{"formula": "KEuAsSe3", "sg": "P21/c, No. 14", "xc": "DFT (PBEsol)", "PBEsol bandgap without the f bands for the valence state in the Hubbard-I approximation [eV]": 1.5}